Computed values

gas-phase reaction Zr(NH2)(OMe)3 → Zr(NH2)(OMe)2 + OMe by a collision-limit estimate on ωB97M(2)//PBE0-D3(BJ) (remark: not checked against measurements) => log₁₀ of the upper-bound high-pressure-limit rate coefficient in s⁻¹ at 200 °C -33.1, log₁₀ of the upper-bound high-pressure-limit rate coefficient in s⁻¹ at 300 °C -24.0, log₁₀ of the upper-bound high-pressure-limit rate coefficient in s⁻¹ at 400 °C -17.6
aqueous cleavage of the Si-Si bond of SiF3-SiH2CH3 (a cluster model of carbon-doped silicon) by water, in neat water with 3 additional explicit waters, associative route by r2SCAN-D4/SMD//B3LYP-D4 (remark: this method missed its lab check; a structure keeps a stray imaginary mode) => relative Gibbs energy of the post-reaction complex (25 °C, separated reactants as zero) -95.8 kJ mol⁻¹
monoclinic HfO2, (Sr_Hf + Si_Hf) complex, charge -1, spin 1/2, about C1 symmetry, nucleus: Si with 5 O at 1.67 to 1.84 Å, part of the defect, 3.0 Å from the atom with the most spin by PBEsol on HSE06 geometries (remark: this charge is never the stable one) => spin density integrated over the atom's Voronoi cell -0.001 electrons
the reaction Rh(acac)(cod)* → Rh(acac)* + cod* on Rh(211) precovered with 11.2 B per nm², 1.78 nm² cell, acac: acetylacetonate, cod: 1,5-cyclooctadiene by harmonic transition-state theory on rev-vdW-DF2 (remark: this method missed its lab check on clean surfaces' barriers; the surface itself rearranges; the barrier may be far too high, as the path may not begin at the reactant's lowest pose; DFT didn't follow the whole path; may be too fast, as any rise to the separated fragments isn't counted) => log10(kf/s⁻¹) at 200 °C 6.6, log10(kf/s⁻¹) at 300 °C 7.8, log10(kf/s⁻¹) at 400 °C 8.6